fcc Ir(111) / 4 atomic planes of CsCl-type RuAl(110) / fcc Ir(111) junction, listed from the bottom up, matched at 15:8:15 surface cells, strained by up to 2.2%, close-packed rows parallel, the two leads twinned by LAK + Landauer transport (remark: the same calculation in r2SCAN missed its lab check on sharp joins of pure metals; an idealized interface) → resistance-area product 2.27 fΩ m², mean electron reflection probability 80.6 %, area-normalised Landauer conductance, G/A 0.3545 ×10¹⁵ S/m²
Pt2Al3 (P-3m1), Al vacancy, the 2d Al site by RPBE + defect scattering theory (remark: not checked against measurements) → orientationally averaged specific residual resistivity (dilute limit) 12.9 μΩ cm per at.%